First-principles data

PBEsol gives Cd_In in monoclinic Ti4InN in P21/m (1-in-4 replacement) a substitutional energy of 0.53 eV.
HSE06 predicts that Pd_Bi (5-fold site) in HP-bismuth oxide (12.5% Pd doping) has a theoretical largest Eg near the Fermi energy of 1.916 eV, a theoretical ε(lowest unoccupied) − ε(highest occupied) of 1.916 eV, a total spin magnetic moment of the cell of 1 μB and a largest atomic spin magnetic moment of 0.543 μB. Measurements on undoped Bi2O3 (α, monoclinic, P21/c) find a band gap of 2.8 eV.
HISS gives the Heusler ScCu2Ga (110) surface (t_film = 4.3 Å) a theoretical band gap Eg of 0.00 eV.
r2SCAN gives orthorhombic Co5NiGa6 in Cmmm a theoretical band gap Eg of 0.00 eV.
HSE06 predicts that the (100) surface of Hf2WTiO8 in Cmm2 (10.0 Å film) has a total magnetic moment per atom of 0.17 μ_B/atom.
HSE06 predicts that the (001) surface of Au5Zn2 in C2/c (11.0 Å film) has a work function φ of 4.68 eV.
MVS predicts that a neutral Se vacancy (site 1 of 3) in Nb2SSe3 in P-6m2 (36-atom cell) has a density of electronic states g(E) within roughly 0.4 eV on either side of the Fermi level of 0.680 states/eV per atom.
mBEEF predicts that the orthorhombic GaAlNAs (100) surface in Pmn21 (t_film = 6.9 Å) has an electron affinity (EA) of 3.78 eV.
r2SCAN gives rhombohedral RbNbCl6 in R-3 (remark: doubtful) a harmonic mean of the directional hole effective masses of 2.525 m_e.
r2SCAN gives Bi_Mg in NiAs-type magnesium telluride in P63/mmc (1-in-24 replacement) (remark: doubtful) a substitutional energy of 3.11 eV.
r2SCAN gives S_As⁰ in a sheet of MnAsS4 (36 atoms/cell) a density of electronic states g(E) within roughly 0.4 eV on either side of the Fermi level of 0.177 states/eV per atom, a spin polarization around the Fermi energy of 11.36 %, a total spin magnetic moment of the cell of 13.9 μB and a largest atomic spin magnetic moment of 2.810 μB.
PBEsol+DMFT gives tetragonal MnAgIn2Se4 in I-42m a largest screened d-shell local moment in the paramagnetic phase of 4.368 μB and a maximum equal-time d-shell moment of 4.419 μB.
BEEF-vdW gives tetragonal UNiGa5 in P4/mmm (remark: not the ground state) a density of electronic states g(E) within roughly 0.4 eV on either side of the Fermi level of 0.871 states/eV per atom, a spin polarization around the Fermi energy of 40.24 % and a largest atomic spin magnetic moment of 1.610 μB.
LDA gives the tetragonal Rb2TcCl2Br4 (101) surface in I4/mmm (t_film = 17.5 Å) a γ_surf of 0.20 J m⁻².
PBEsol predicts that Bi_Si in monoclinic lutetium pyrosilicate (Lu2Si2O7) in C2/m (1-in-8 replacement) has a total spin magnetic moment of the cell of 1 μB and a largest atomic spin magnetic moment of 0.314 μB.
PBEsol gives the tetragonal TaPt (101) surface in P4/mmm (t_film = 4.6 Å) (remark: doubtful) a density of electronic states g(E) within roughly 0.2 eV on either side of the Fermi level of 0.989 states/eV per atom.